crystal	symmetry	theory	remark	density of states within about 0.2 eV of the Fermi level [states/eV per atom]	spin polarisation near the Fermi level [%]
ordered Nb0.5Ta0.5Co	#123	revPBE	doubtful	0.622	25.94